DFT results

| formula | case | theory | remark | ⁷¹Ga quadrupole coupling C_Q (eQV_zz/h) [MHz] | EFG asymmetry parameter η |
|---|---|---|---|---|---|
| amorphous InGaZnO$_{4}$ | Ga atom (bonded to 4 O; 3.87 Å from the defect) at interstitial H (charge -1; as H on metal; nearest metals Zn at 1.7 Å, In at 1.9 Å, Zn at 2.7 Å, In at 2.9 Å and Ga at 3.3 Å) | r2SCAN | such values missed their lab check; a learned potential made the glass; usually not the lowest form at this charge; includes a lasting rearrangement of the glass | 20.6 | 0.40 |